Al6 As3 Ga12 N13 O2 [P3], far pair; DFT-r2SCAN; shortest distance between the two O atoms 5.862 Å
As2 Au1 F11 O1 [P1], close pair; r2SCAN+D3(BJ); shortest distance between the two O atoms 2.412 Å